Simulation summary

monoclinic HfO2 (P21/c), N on O's site next to Sc on Hf's site, charge +1, spin 1/2, on the O site with 3 Hf at a mean 2.08 Å, about C1 symmetry, nucleus: Sc with 6 O at 2.05 to 2.26 Å and 1 N at 2.13 Å, part of the defect, 2.13 Å from the atom with the most spin; DD-PBE0 on HSE06 geometries (remark: transition-metal guests' couplings missed their lab check); scandium-45 isotropic hyperfine constant: -5.52 MHz; anisotropic hyperfine constant b of ⁴⁵Sc (A∥ = a + 2b): 1.50 MHz
wurtzite aluminium nitride (P63mc, No. 186), Sc substituting for Al paired with a N vacancy, charge -2, spin 1/2, about C1 symmetry, nucleus: Sc with 3 N at 2.13 to 2.18 Å, part of the defect and with the most spin; DD-PBE0 on HSE06 geometries (remark: transition-metal guests' couplings missed their lab check; the orbital term is left out, and may be large); scandium-45 isotropic hyperfine constant: 29.8 MHz; anisotropic hyperfine constant b of ⁴⁵Sc (A∥ = a + 2b): 29.6 MHz
4H-carborundum, Sc substituting for Si paired with a C vacancy, 4H polytype, charge 0, spin 1/2, on the hexagonal site of C and the quasi-cubic site of Si, about Cs symmetry, nucleus: Sc with 4 C at 2.13 to 2.91 Å, part of the defect, 2.84 Å from the atom with the most spin; r2SCAN on HSE06 geometries (remark: transition-metal guests' couplings missed their lab check); scandium-45 isotropic hyperfine constant: 23.8 MHz; anisotropic hyperfine constant b of ⁴⁵Sc (A∥ = a + 2b): 12.9 MHz